First-principles data

wolframite-type ScNbO$_4$ (#13), Zr$_{\mathrm{Sc}}$ by DFT-HSE06 (remark: further charges may be stable) => PL FWHM (300 K, hole capture, initial charge 0) 0.68 eV